Simulation summary

the product complex of the gas-phase ligand exchange InHF2 + AlH3 → InH2F + AlH2F, singlet / ωB97X-D3(BJ) / scissile In–F bond distance: 3.83 Å / Mayer bond order of the In–F bond broken in the reaction: 0.00 / scissile Al–H bond distance: 3.80 Å / Mayer bond order of the Al–H bond broken in the reaction: 0.00 / In-H bond distance (bond that forms during the reaction): 1.69 Å / Mayer bond order of the new In–H bond made by the reaction: 0.96